HSE12+SOC predicts that Hf3Zr6Ti3Fe2Se4 (space group P31m, #157) (at 1.5 gigapascals) has a calculated band gap of 0.0 eV.

HSE06@PBE predicts that Ta2MoO8 (space group Cmm2, #35) (at 15 gigapascals) has a calculated band gap of 3.1 eV.